Simulation summary

low-density a-InGaZnO4 (ρ = 5.24 g/cm³), In atom (with a share of the trapped electrons; neighbours O at 2.12, 2.27 and 2.35 Å; nearest metal Zn at 3.06 Å; 4.08 Å from the defect) at interstitial H (charge -1; as a hydroxyl; nearest metals Ga at 2.4 Å, Zn at 2.8 Å, In at 2.9 Å, Ga at 3.0 Å and Ga at 3.2 Å); r²SCAN (remark: such values missed their lab check, which had only other elements; a learned potential made the glass; it may ionize in a larger cell; metals trap two of the electrons, and in HSE06 such forms are almost never as stable as charge +1; includes a lasting rearrangement of the glass); ¹¹⁵In quadrupolar coupling constant C_Q: -314 MHz; η (EFG): 0.65